Simulation summary

Mo3ReSe8 [Pmm2] | r2SCAN+rVV10 | electronic density of states near the Fermi level (within about 0.4 eV) 0.221 states/eV per atom
TaNbW2S8 [Cmmm] | PBE | electronic density of states near the Fermi level (within about 0.4 eV) 0.429 states/eV per atom
Cu₇Al₂Ga₂ [P-6m2], +3% axial strain along [1-100] at fixed cross-section | PBE | electronic density of states near the Fermi level (within about 0.4 eV) 0.232 states/eV per atom | ΔE vs. the undeformed cell 7.328 meV/atom | applied uniaxial stress (σ > 0 for tension) 5.444 GPa
Sn3Ge3As8 [R-3m], at 1 GPa | r2SCAN | electronic density of states near the Fermi level (within about 0.4 eV) 0.500 states/eV per atom
Pd3P [Pnma], +0.8% uniaxial strain along [010] | PBEsol | electronic density of states near the Fermi level (within about 0.4 eV) 0.385 states/eV per atom | ΔE vs. the undeformed cell 0.304 meV/atom | applied uniaxial stress (σ > 0 for tension) 1.036 GPa
Ta₃CN₂ [Imm2], Imm2-ordered, unlike-pair fraction 33% | PBEsol | electronic density of states near the Fermi level (within about 0.4 eV) 0.401 states/eV per atom | E − E(Imm2 order, 50% unlike pairs) 0.992 meV/atom
V₃Hf₂Ta₃C₈ [Pm], biaxial ε∥ = +3%, (100) plane | WC | electronic density of states near the Fermi level (within about 0.4 eV) 0.490 states/eV per atom
VNbN₂ [P3m1], under 10 GPa | r2SCAN | electronic density of states near the Fermi level (within about 0.4 eV) 0.547 states/eV per atom